According to optB88-vdW, rhombohedral Sn2Hg3Se2Te3 (#160) has a density of states within about 0.2 eV of the Fermi level of 0.315 states/eV per atom.

At the optB88-vdW level, orthorhombic Nb3WSn2 (#38) shows a density of states within about 0.2 eV of the Fermi level of 0.535 states/eV per atom.

According to HSE12s, tetragonal YbNi2Si2 (#139) has a density of states within about 0.2 eV of the Fermi level of 0.462 states/eV per atom.

According to DFT (PBEsol), Mg2NiPd (Fm-3m) (on the lattice of Mg2NiCu) has a density of states within about 0.2 eV of the Fermi level of 0.512 states/eV per atom, a mean Fermi velocity of 5.754 10⁵ m/s, a largest spin moment on one atom of 0.000 μB, a Drude plasma energy (mean over directions) of 6.653 eV and a resistivity times mean free path, ρλ (mean over directions) of 7.863 10⁻¹⁶ Ω m².

At the DFT-LDA level, cubic La4O (#221) (-2.4% biaxial strain in the (110) plane) shows a density of states within about 0.2 eV of the Fermi level of 0.932 states/eV per atom, an energy relative to the unstrained cell of 10.89 meV/atom and a mean in-plane stress, positive in tension of -2.808 GPa.

At the r²SCAN+SOC level, rhombohedral Zr4N3 (#166) shows a density of states within about 0.2 eV of the Fermi level of 0.533 states/eV per atom.

At the r2SCAN meta-GGA level, hexagonal Sc3Si5 (#189) shows a density of states within about 0.2 eV of the Fermi level of 0.361 states/eV per atom.

According to HSE06 hybrid DFT, tetragonal Hf2RhAu3 (#99) (+1% uniaxial strain along [110]) has a density of states within about 0.2 eV of the Fermi level of 0.344 states/eV per atom, an energy relative to the unstrained cell of 1.435 meV/atom and a uniaxial stress, positive in tension of 2.587 GPa.

At the HSE06 hybrid DFT level, Mo2InC (P-6m2) shows a density of states within about 0.2 eV of the Fermi level of 0.407 states/eV per atom and a mean Fermi velocity of 5.055 10⁵ m/s.

At the DFT (PBEsol) level, monoclinic AgSbTe (#12) shows a density of states within about 0.2 eV of the Fermi level of 0.277 states/eV per atom, a shear modulus (Hill average) of 14.06 GPa, a Young's modulus (Hill average) of 37.76 GPa, a Poisson's ratio (Hill average) of 0.343, a longitudinal speed of sound in a polycrystal of 2.816 km/s and a transverse speed of sound in a polycrystal of 1.378 km/s.

At the optB86b-vdW level, AlVPd2 (P4/mmm) shows a density of states within about 0.2 eV of the Fermi level of 0.884 states/eV per atom and a mean Fermi velocity of 3.189 10⁵ m/s.

At the DFT (PBEsol) level, tetragonal Sn2PbSi5 (#111) (-1.5% uniaxial strain along [001]) shows a density of states within about 0.2 eV of the Fermi level of 0.026 states/eV per atom, an energy relative to the unstrained cell of 1.266 meV/atom and a uniaxial stress, positive in tension of -1.040 GPa.

At the HSE06+D3(BJ) level, rhombohedral Ca2LaP2 (#166) shows a density of states within about 0.2 eV of the Fermi level of 0.224 states/eV per atom.

According to r2SCAN meta-GGA, cubic Cu3Si (#221) has a density of states within about 0.2 eV of the Fermi level of 0.271 states/eV per atom, a mean Fermi velocity of 10.17 10⁵ m/s, a Drude plasma energy (mean over directions) of 8.237 eV, a resistivity times mean free path, ρλ (mean over directions) of 7.850 10⁻¹⁶ Ω m² and an energy relative to the I4/mmm structure of 4.25 meV/atom.

According to HSE06 hybrid DFT, tetragonal BaCa3Zn2 (#99) (on the lattice of BaSr3Zn2) (remark: doubtful) has a density of states within about 0.2 eV of the Fermi level of 0.921 states/eV per atom.

According to GAM, rhombohedral AuBiTe2 (#166) (on the lattice of InBiTe2) has a density of states within about 0.2 eV of the Fermi level of 0.471 states/eV per atom and a mean Fermi velocity of 3.682 10⁵ m/s.

At the DFT (PBEsol) level, orthorhombic Fe2Pd4CuPt (#65) shows a density of states within about 0.2 eV of the Fermi level of 0.685 states/eV per atom, a spin polarisation near the Fermi level of -35.74 % and a largest spin moment on one atom of 3.238 μB.

According to rev-vdW-DF2, trigonal TiPt2S3Se3 (#156) (-4.5% biaxial strain in the (0001) plane) has a density of states within about 0.2 eV of the Fermi level of 0.122 states/eV per atom.

At the HSE06 hybrid DFT level, trigonal MgPdInSn (#156) shows a density of states within about 0.2 eV of the Fermi level of 0.318 states/eV per atom and a mean Fermi velocity of 9.374 10⁵ m/s.

At the DFT (PBEsol) level, B33 HfNi (#63) shows a density of states within about 0.2 eV of the Fermi level of 0.645 states/eV per atom, a mean Fermi velocity of 3.373 10⁵ m/s, a Drude plasma energy (mean over directions) of 3.934 eV and a resistivity times mean free path, ρλ (mean over directions) of 13.53 10⁻¹⁶ Ω m².

At the r2SCAN meta-GGA level, L12 PtNi3 (#221) (+2% biaxial strain in the (110) plane) shows a density of states within about 0.2 eV of the Fermi level of 1.085 states/eV per atom, a mean Fermi velocity of 3.074 10⁵ m/s, a spin polarisation near the Fermi level of -71.21 %, a largest spin moment on one atom of 0.916 μB, an energy relative to the unstrained cell of 9.452 meV/atom and a mean in-plane stress, positive in tension of 6.931 GPa.

At the DFT (PBEsol) level, tetragonal Ru4PdSi5 (#123) shows a density of states within about 0.2 eV of the Fermi level of 0.207 states/eV per atom, a shear modulus (Hill average) of 99.05 GPa, a Young's modulus (Hill average) of 262.6 GPa, an elastic constant C11 of 459.5 GPa, an elastic constant C12 of 142.2 GPa and an elastic constant C13 of 175.3 GPa.

At the r2SCAN meta-GGA level, tetragonal TiZr4 (#87) shows a density of states within about 0.2 eV of the Fermi level of 1.391 states/eV per atom, a Drude plasma energy (mean over directions) of 4.282 eV, a Drude plasma energy (in the basal plane) of 4.309 eV, a Drude plasma energy (along c) of 4.228 eV, a resistivity times mean free path, ρλ (mean over directions) of 9.921 10⁻¹⁶ Ω m² and a resistivity times mean free path, ρλ (in the basal plane) of 10.08 10⁻¹⁶ Ω m².

At the r2SCAN meta-GGA level, Ta3Nb5Au2 (Amm2) (at 8 GPa) shows a density of states within about 0.2 eV of the Fermi level of 0.840 states/eV per atom.

At the HSE06 hybrid DFT level, orthorhombic BaSrGaGe (#38) shows a density of states within about 0.2 eV of the Fermi level of 0.355 states/eV per atom, a mean Fermi velocity of 3.860 10⁵ m/s, a shear modulus (Hill average) of 21.75 GPa, a Young's modulus (Hill average) of 52.64 GPa, a Poisson's ratio (Hill average) of 0.210 and a longitudinal speed of sound in a polycrystal of 3.568 km/s.

At the LDA (VWN) level, hexagonal Ta3In3Al2 (#189) shows a density of states within about 0.2 eV of the Fermi level of 0.518 states/eV per atom.

According to HSE06 hybrid DFT, tetragonal Sc2Zr2CoNiZn2 (#107) (at 8 GPa) (remark: doubtful: the average over energy may be far from the value at the Fermi level itself, and can even change the other way) has a density of states within about 0.2 eV of the Fermi level of 0.489 states/eV per atom.

According to DFT (PBEsol), LaAgMgIn4 (P4/mmm) has a density of states within about 0.2 eV of the Fermi level of 0.438 states/eV per atom.

According to HISS, trigonal V5Mo (#164) (+2.4% biaxial strain in the (0001) plane) (remark: doubtful: it relaxed to a cell whose proportions differ from the given one's by over 8%) has a density of states within about 0.2 eV of the Fermi level of 0.866 states/eV per atom, an energy relative to the unstrained cell of 7.493 meV/atom and a mean in-plane stress, positive in tension of 4.635 GPa.

According to DFT (PBEsol), In3BN2P2 (P-4m2) (-0.75% biaxial strain in the (001) plane) has a density of states within about 0.2 eV of the Fermi level of 0.131 states/eV per atom, an energy relative to the unstrained cell of 0.965 meV/atom and a mean in-plane stress, positive in tension of -1.181 GPa.

At the HSE06 hybrid DFT level, Ti3NbAl2C2 (P3m1) shows a density of states within about 0.2 eV of the Fermi level of 0.229 states/eV per atom.

According to r2SCAN meta-GGA, cubic AuNi7 (#225) has a density of states within about 0.2 eV of the Fermi level of 1.158 states/eV per atom, a spin polarisation near the Fermi level of -76.98 % and a largest spin moment on one atom of 0.854 μB.